Computed values

[r²SCAN] NbFe5 (F-43m): mean Bader charge (Nb) = 1.06 e, mean Bader charge (Fe) = -0.21 e
[r²SCAN] Pd8PtSb2 (C2/m): mean Bader charge (Pd) = -0.13 e, mean Bader charge (Pt) = -0.30 e, mean Bader charge (Sb) = 0.69 e
[r²SCAN+U] AgMnP2O7 (P21/c): mean Bader charge (Ag) = 0.77 e, mean Bader charge (Mn) = 1.98 e, mean Bader charge (P) = 3.88 e, mean Bader charge (O) = -1.50 e
[r²SCAN] La2ScMgO (P4/mmm): mean Bader charge (La) = 0.76 e, mean Bader charge (Sc) = 0.20 e, mean Bader charge (Mg) = -0.22 e, mean Bader charge (O) = -1.50 e
[r²SCAN+U] FeTiV4O12 (C2): mean Bader charge (Fe) = 1.54 e, mean Bader charge (Ti) = 2.43 e, mean Bader charge (V) = 2.26 e, mean Bader charge (O) = -1.08 e
[r²SCAN+U] Ca2LaMoO6 (P21/c): mean Bader charge (Ca) = 1.59 e, mean Bader charge (La) = 2.11 e, mean Bader charge (Mo) = 2.67 e, mean Bader charge (O) = -1.33 e
[r²SCAN] MgPt2Zn2Ga2 (R-3m): mean Bader charge (Mg) = 1.65 e, mean Bader charge (Pt) = -1.60 e, mean Bader charge (Zn) = 0.43 e, mean Bader charge (Ga) = 0.36 e
[r²SCAN+rVV10] Tl3AsPo3 (R3m): mean Bader charge (Tl) = 0.36 e, mean Bader charge (As) = -0.18 e, mean Bader charge (Po) = -0.30 e